First-principles data

| Crystal | Method | Remark | Atomic adsorption energy with respect to the isolated atom (negative means binding) [eV] |
|---|---|---|---|
| lone S ad-atom directly on TiC(100), with no layer in between | rev-vdW-DF2 | not checked against measurements | -4.469 |
| single Mg atom adsorbed on Ta(100) | GGA-PBEsol | the same calculation in r2SCAN+rVV10 missed its lab check on metal adatoms | -1.779 |
| lone Cl ad-atom directly on RuAl(110), with no layer in between | rev-vdW-DF2 | not checked against measurements | -3.698 |
| Ga adatom on single-layer 1T-HfS₂ | HSE06+D3(BJ)//r2SCAN+rVV10 | the same calculation in r2SCAN+rVV10 missed its lab check on metal adatoms; D3's coefficients switch near this geometry; the program warned about an electronic state; may depend on the cell and k-mesh | -2.250 |